DFT results

- monoclinic hafnia (P2_1/c): DFT (PBEsol) calculated band gap 3.97 eV [observed: band gap 6.0 eV (monoclinic, approximate)]
- BaZn2InSn (I-4m2): DFT (PBEsol) (remark: without LO-TO splitting) top optical phonon 192 cm⁻¹
- Hf2SnSb3 (P-4m2), +1.5% biaxial strain in the (100) plane: r2SCAN meta-GGA volume 24.2 Å³ per atom
- aluminium vanadate (F-43m): HSE06 hybrid DFT (remark: doubtful) hole mass (harmonic mean over directions) 1.722 m_e
- Pd5Co (P-62m), +2.25% equibiaxial strain in (10-10): MEAM (force field) volume 14.3 Å³ per atom
- TiSi2C3 (P6_3mc), +3% uniaxial strain parallel to [0001]: PET-MAD-S 1.6 (machine-learned potential) mean lattice thermal conductivity at 300 K 140.9 W/(m K), lattice thermal conductivity across the c axis at 300 K 175.9 W/(m K), lattice thermal conductivity along the c axis at 300 K 70.93 W/(m K), mean lattice thermal conductivity at 300 K with a single isotope of each element 158.8 W/(m K)
- ZrTa2Nb2 (C2/m): optB88-vdW density of states within about 0.2 eV of the Fermi level 1.571 states/eV per atom
- aluminum nitride (F-43m), -1% equibiaxial strain in (001): MEAM (force field) energy relative to the unstrained cell 1.292 meV/atom, mean in-plane stress, positive in tension -2.041 GPa
- NiLaAs (P6_3/mmc): r2SCAN meta-GGA volume 20.5 Å³ per atom
- PtIrTiMg (I-4m2): DFT (PBEsol) volume 14.8 Å³ per atom
- Cd2ZnNi2Pd (I4mm): DFT (PBEsol) density of states within about 0.4 eV of the Fermi level 0.403 states/eV per atom, shear modulus (Hill average) 42.43 GPa, Young's modulus (Hill average) 116.0 GPa, highest zone-centre vibration of the computed cell 227.9 cm⁻¹, energy of mixing from PdNi2Zn3 and PdNi2Cd3 in the P4/mmm structure 29.34 meV/atom, Poisson's ratio (Hill average) 0.367
- SiSn (Iba2): PET-MAD-S 1.6 (machine-learned potential) (remark: metallic, and in good metals electrons carry most of the heat; the lattice part leaves out scattering by electrons, so may be too high) mean lattice thermal conductivity at 300 K 9.194 W/(m K), mean lattice thermal conductivity at 300 K with a single isotope of each element 9.592 W/(m K)
- SrLiNaSiO4 (I-4), -2% equibiaxial strain in (001): r²SCAN+D4 energy relative to the unstrained cell 4.781 meV/atom, mean in-plane stress, positive in tension -3.211 GPa
- Na6S2Se (I4/mmm): PET-OMat-S (machine-learned potential) lowest optical phonon at the zone centre (negative if imaginary) 74.24 cm⁻¹
- ZnGa2SiAs2P2 (Fmm2): MACE-MPA-0 (machine-learned potential) volume 21.5 Å³ per atom
- Sn5C4Ge (Cm): PET-OMAD-S (machine-learned potential) bulk modulus 105 GPa